Computed values

r2SCAN-D4//ωB97X-D3(BJ) run on reactant-side complex (gas-phase ligand exchange, SnCl2 + Zn(C2H5)2 → Sn(C2H5)Cl + Zn(C2H5)Cl), singlet state (remark: not checked against measurements) finished: ΔH_298 with respect to the isolated reactants = -38.8 kJ mol⁻¹
r2SCAN-D4//ωB97X-D3(BJ) run on the product complex of the gas-phase protolysis Al(CH3)2Cl + HI → Al(CH3)2I + HCl, singlet (remark: not checked against measurements) finished: ΔH_298 with respect to the isolated reactants = -14.8 kJ mol⁻¹
ωB97M-V//ωB97X-D3(BJ) (ωB97X-V for some structures) run on the reactant complex of the gas-phase ligand exchange MoO2(acac)2 + AlH3 → MoH(O)2(acac) + AlH2(acac), singlet; acac: acetylacetonate (remark: not checked against measurements) finished: ΔH_298 with respect to the isolated reactants = -113.4 kJ mol⁻¹
ωB97M-V//ωB97X-D3(BJ) run on ligand-transfer intermediate in the gas-phase reaction ScCl3 + Al(CH3)3 → Sc(CH3)Cl2 + Al(CH3)2Cl, singlet state, old and new bonds both present (remark: not checked against measurements) finished: ΔH_298 with respect to the isolated reactants = -141.1 kJ mol⁻¹